## TiNbRhH2 in P4/nmm
DFT-r2SCAN results
energy of formation: -0.48 eV per atom

## 2H-CuAlO2 in P63/mmc
DFT-HSE06 results
computed band gap: 3.53 eV